Calculated properties

With r2SCAN+rVV10//rev-vdW-DF2, we obtain for the reaction MoO2I2(g) + 2/9 (CH3)3CNH2(g) → Mo(s) + 8/9 CO2(g) + 1/9 N2(g) + 2/9 H2O(g) + 2 HI(g) (remark: this method missed its lab check, putting depositions too far uphill) an electronic contribution to the reaction energy of 2.05 eV, a reaction Gibbs energy at 200 °C with all gaseous species at partial pressures of 1 bar of 0.59 eV, a reaction Gibbs energy at 300 °C with all gaseous species at partial pressures of 1 bar of 0.34 eV and a reaction Gibbs energy at 400 °C with all gaseous species at partial pressures of 1 bar of 0.09 eV. With r2SCAN+rVV10//rev-vdW-DF2, we obtain for the reaction 1/2 [NiCl2]2(g) + 8 SiH2Cl2(g) → NiSi2(s) + 6 SiHCl3(g) + 5 H2(g) (remark: this method missed its lab check, putting depositions too far uphill) an electronic contribution to the reaction energy of -3.86 eV, a reaction Gibbs energy at 200 °C with all gaseous species at partial pressures of 1 bar of -4.70 eV, a reaction Gibbs energy at 300 °C with all gaseous species at partial pressures of 1 bar of -4.83 eV and a reaction Gibbs energy at 400 °C with all gaseous species at partial pressures of 1 bar of -4.98 eV.